Calculated properties

Within r2SCAN, a cubic Rb3Bi(110) slab (6.3 Å film) is found to have a surface energy of 0.2 J/m2.

a CuTa2O6(001) slab (P-1, No. 2) (11.9 Å film) was studied in r2SCAN (remark: not the ground state), where its surface energy equals 1.4 J/m2.